First-principles data

We ran r2SCAN+rVV10 on SiTe (R3m) and found that its shear modulus of elasticity is 39 GPa and its E-modulus is 88 GPa. We ran r2SCAN with HSE06 band edges on amorphous SiO₂ covered by Pt₃Hf (remark: a learned potential made the glass; doubtful) and found that its p-type barrier height is 4.55 eV. We ran r2SCAN+rVV10 on GeS(100) with a Li₃P(10-10) overlayer, lattice match 2 and found that its ideal work of separation (W_sep) is 0.563 J m⁻², its closest atomic contact across the interface is 2.30 Å and its interface dipole is -1.80 eV. When Ba₂ZnAs₂(010) with an α-W(100) overlayer, lattice match 2 is calculated with r2SCAN+rVV10 (remark: this method failed a lab check: work of separation), the ideal work of separation (W_sep) is 1.56 J m⁻². When BiInO₃(100) contacted by Nb(110) is calculated with r2SCAN+rVV10 with HSE06 band edges (remark: this method failed a lab check: a barrier's change between two metals on one substrate), the n-type barrier height is 1.61 eV and the p-type barrier height is 2.23 eV. When ZnO(11-20) with a Ca₃Ti₂O₇(100) overlayer is calculated with r2SCAN+rVV10, the ideal work of separation (W_sep) is 2.19 J m⁻², the closest atomic contact across the interface is 2.00 Å and the interface dipole is -2.88 eV. When Cmcm HfSi2(010) on Fm-3m Au(111) is calculated with r2SCAN+rVV10, the ideal work of separation (W_sep) is 2.83 J m⁻², the closest atomic contact across the interface is 2.47 Å and the Φ(HfSi₂) − Φ(Au) is -0.877 eV. When Cu(111)/monolayer TiS₃ is calculated with r2SCAN+rVV10 with HSE06 band edges (remark: the sheet didn't stay whole; this method failed a lab check: a barrier's change between two contacts, against spectra), the n-type barrier height is 0.267 eV and the p-type barrier height is 0.848 eV. We ran r2SCAN+rVV10 on Bi₂GeTe₄(0001) with a PtO₂(010) overlayer and found that its ideal work of separation (W_sep) is 0.404 J m⁻², its closest atomic contact across the interface is 2.76 Å and its interface dipole is 2.14 eV. When the Si-ended La₂SiO₅(010) (X1 oxyorthosilicate structure)–Cu(001) interface is calculated with r2SCAN+rVV10 (remark: this method failed a lab check: a work of adhesion's change between two substrates), the separation work is 0.850 J m⁻², the work of adhesion (limited to the metal's work of cohesion) is 0.852 J m⁻² and the contact angle θ is 125 degrees. We ran r2SCAN+rVV10 on the (211) surface of Zn2AsI (I-42d) and found that its surface energy is 0.55 J m⁻². When trigonal Si₃N₄(10-10) contacted by Y₃Ge₄(001) is calculated with r2SCAN+rVV10 with HSE06 band edges (remark: this method failed a lab check: a barrier's change between two metals on one substrate), the n-type barrier height is 3.40 eV and the p-type barrier height is 2.75 eV.